Computed values

Formula & Space group & Case & Theory & Total energy with respect to the Cm configuration with 75% unlike-atom pairs [meV atom⁻¹] \\
\hline
GeSiO4 & Cm & Cm order with 25% unlike pairs & MACE-MPA-0 (machine-learned potential) & -0.557 \\